Simulation summary

formula; space group; system; experiment; functional; remark; result
tetragonal Ag₅PO₄Te; P4/nmm; Si(P) center, 1 in 4; -; hybrid DFT (HSE06); -; "calculated largest eigenvalue gap in the neighborhood of the Fermi level 1.328 eV; calculated occupied-unoccupied gap 0.000 eV"
cubic SrTiO3; Pm-3m; Ni substituting for Ti, 7.14% Ni; undoped SrTiO3 (cubic perovskite, Pm-3m): band gap = 3.25 eV; GW (G₀W₀@r2SCAN); -; "calculated largest eigenvalue gap in the neighborhood of the Fermi level 2.741 eV; calculated occupied-unoccupied gap 2.741 eV"
orthorhombic Tl₂PdCl₃Br; Amm2; Cd(Tl) center, 1 in 8; -; hybrid DFT (HSE06); -; "calculated largest eigenvalue gap in the neighborhood of the Fermi level 2.130 eV; calculated occupied-unoccupied gap 0.000 eV"
CaV2O5; Pmmn; Ir substituting for V, 1 in 8; -; DD-RSH-CAM; doubtful: the run may have ended in a false, metastable or unconverged electronic or spin state; "calculated largest eigenvalue gap in the neighborhood of the Fermi level 1.811 eV; calculated occupied-unoccupied gap 1.811 eV; highest spin magnetic moment among all atomic sites 0.847 Bohr magnetons"